Formula  Symmetry  System  Theory  Remark  Calculated electronic band gap [eV]
RbAg₂Cl₃(100) surface  Immm  8.5 Å film  HSE06 hybrid DFT  -  3.2
MnCr₂TaO₈(100) surface  Cmmm  9.5 Å film  DFT (PBEsol)  not the ground state  0.0